Simulation summary

[r²SCAN + SOC] lithiotantite (LiTa3O8), electron carriers: Seebeck coefficient at room temperature and a carrier concentration of 1e+18 cm⁻³ = -669 μV/K, Seebeck coefficient at room temperature and a carrier concentration of 1e+19 cm⁻³ = -471 μV/K, Seebeck coefficient at room temperature and a carrier concentration of 1e+20 cm⁻³ = -276 μV/K, Seebeck coefficient at room temperature and a carrier concentration of 1e+21 cm⁻³ = -103 μV/K
[r²SCAN + SOC] OI-HfO2, electron carriers: Seebeck coefficient at room temperature and a carrier concentration of 1e+18 cm⁻³ = -648 μV/K, Seebeck coefficient at room temperature and a carrier concentration of 1e+19 cm⁻³ = -450 μV/K, Seebeck coefficient at room temperature and a carrier concentration of 1e+20 cm⁻³ = -254 μV/K, Seebeck coefficient at room temperature and a carrier concentration of 1e+21 cm⁻³ = -83 μV/K
[r²SCAN + SOC] NdZnAsO (P4/nmm, #129), electron carriers: Seebeck coefficient at room temperature and a carrier concentration of 1e+18 cm⁻³ = -344 μV/K, Seebeck coefficient at room temperature and a carrier concentration of 1e+19 cm⁻³ = -162 μV/K, Seebeck coefficient at room temperature and a carrier concentration of 1e+20 cm⁻³ = -57 μV/K
[r²SCAN + SOC] In2(C2O4)(SeO3)2·4H2O (P-1, #2), electron carriers (remark: The electrons are so heavy that they may hop rather than move in bands, which the calculation assumes): Seebeck coefficient at room temperature and a carrier concentration of 1e+18 cm⁻³ = -699 μV/K, Seebeck coefficient at room temperature and a carrier concentration of 1e+19 cm⁻³ = -501 μV/K, Seebeck coefficient at room temperature and a carrier concentration of 1e+20 cm⁻³ = -303 μV/K, Seebeck coefficient at room temperature and a carrier concentration of 1e+21 cm⁻³ = -106 μV/K
[HSE06 + SOC] Ag4Bi3InS8 (R-3m, #166), electron carriers: Seebeck coefficient at room temperature and a carrier concentration of 1e+18 cm⁻³ = -40 μV/K, Seebeck coefficient at room temperature and a carrier concentration of 1e+19 cm⁻³ = -116 μV/K, Seebeck coefficient at room temperature and a carrier concentration of 1e+20 cm⁻³ = -31 μV/K
[HSE06 + SOC] InPO4 (Pnma, #62), electron carriers: Seebeck coefficient at room temperature and a carrier concentration of 1e+18 cm⁻³ = -379 μV/K, Seebeck coefficient at room temperature and a carrier concentration of 1e+19 cm⁻³ = -191 μV/K, Seebeck coefficient at room temperature and a carrier concentration of 1e+20 cm⁻³ = -57 μV/K
[HSE06 + SOC] SrIn2Se2S2 (Cccm), holes: Seebeck coefficient at room temperature and a carrier concentration of 1e+18 cm⁻³ = 582 μV/K, Seebeck coefficient at room temperature and a carrier concentration of 1e+19 cm⁻³ = 385 μV/K, Seebeck coefficient at room temperature and a carrier concentration of 1e+20 cm⁻³ = 199 μV/K, Seebeck coefficient at room temperature and a carrier concentration of 1e+21 cm⁻³ = 64 μV/K
[HSE06 hybrid DFT] DyCl3 (Cmcm, #63), hole-type charge carriers: Seebeck coefficient at room temperature and a carrier concentration of 1e+18 cm⁻³ = 573 μV/K, Seebeck coefficient at room temperature and a carrier concentration of 1e+19 cm⁻³ = 376 μV/K, Seebeck coefficient at room temperature and a carrier concentration of 1e+20 cm⁻³ = 189 μV/K, Seebeck coefficient at room temperature and a carrier concentration of 1e+21 cm⁻³ = 60 μV/K